Formula & Symmetry & Case & Theory & Remark & γ$_{surf}$ [J m-2] \\
\hline
V5Sb4 & I4/m & (110) surface, 6.9 Å film & optPBE-vdW & doubtful: it includes the strain energy of another functional's geometry & 0.6 \\
ZrPdSb & Pnma & (001) surface, 11.9 Å film & r²SCAN+SOC & doubtful: it includes the strain energy of another functional's geometry & 1.5 \\
LuCuO$_2$ (11$\bar{2}$0) & R$\bar{3}$m, No. 166 & 3.4 Å thin film & PBEsol & - & 0.9 \\
MgSc$_4$AgZn$_2$ (11$\bar{2}$0) & R$\bar{3}$m, No. 166 & 7.2 Å thin film & HSE06 & doubtful: it includes the strain energy of another functional's geometry & 1.3 \\
KBiSeTe (11$\bar{2}$0) & R3m, No. 160 & 8.7 Å thin film & PET-OMAD-S (machine-learned potential) & - & 0.3 \\
Mn2FeNi & I-4m2 & (100) surface, 7.0 Å film & SOGGA & doubtful: it includes the strain energy of another functional's geometry & 3.5 \\
lanthanum diantimonide (100) & P4/nmm, No. 129 & 13.6 Å thin film & PET-MAD-S 1.6 (machine-learned potential) & - & 0.6 \\
K$_2$HOBr (100) & P2$_1$/m, No. 11 & 6.3 Å thin film & PBEsol & - & 0.2 \\
rubidium hydrogen sulfide (100) & Cmcm, No. 63 & 4.9 Å thin film & r2SCAN & - & 0.2 \\
BaCa2Br6 & P-31m & (11-20) surface, 3.7 Å film & vdW-DF2 & doubtful: it includes the strain energy of another functional's geometry & 0.3 \\
BaSr$_2$Zn (110) & P4/mmm, No. 123 & 5.6 Å thin film & optB88-vdW & doubtful: it includes the strain energy of another functional's geometry & 0.6 \\
SrSn2As2 & R-3m & (11-20) surface, 8.4 Å film & HSE06 & doubtful: it includes the strain energy of another functional's geometry & 0.5 \\
ZrZn3 & P63/mmc & (0001) surface, 4.3 Å film & PBEsol & - & 1.5 \\
Zr$_3$Al$_2$O (001) & P4$_1$32, No. 213 & 7.3 Å thin film & r2SCAN & - & 1.9 \\
ZrCu$_2$Si$_2$ (100) & I4/mmm, No. 139 & 5.6 Å thin film & r2SCAN & - & 1.9 \\
Ru$_2$CuAl$_3$ (100) & P4/nmm, No. 129 & 4.2 Å thin film & HSE12s & doubtful: it includes the strain energy of another functional's geometry & 2.1 \\
Hf3ZrPd2 & P4mm & (110) surface, 9.3 Å film & PET-OMAD-S (machine-learned potential) & - & 1.8 \\
Ga$_4$NP$_2$As (11$\bar{2}$0) & P3m1, No. 156 & 7.4 Å thin film & LDA & doubtful: it includes the strain energy of another functional's geometry & 0.5 \\
Sr & Im-3m & (111) surface, 10.8 Å film & PET-OMAD-S (machine-learned potential) & - & 0.4 \\
tetragonal scheelite BiVO4 & I41/a & (101) surface, 9.3 Å film & HISS & doubtful: it includes the strain energy of another functional's geometry & 0.2 \\
Be$_2$Hf (11$\bar{2}$0) & P6/mmm, No. 191 & 15.1 Å thin film & r²SCAN+SOC & doubtful: it includes the strain energy of another functional's geometry & 2.7 \\
Cu$_3$BiS$_4$ (110) & Pmn2$_1$, No. 31 & 9.9 Å thin film & HSE06 & doubtful: it includes the strain energy of another functional's geometry & 0.2 \\
Sc3Mo4 & I4/mmm & (001) surface, 12.6 Å film & PET-OMAD-S (machine-learned potential) & - & 0.7 \\
Ba2Sr6Ca & C2/m & (100) surface, 12.6 Å film & r2SCAN & - & 0.4 \\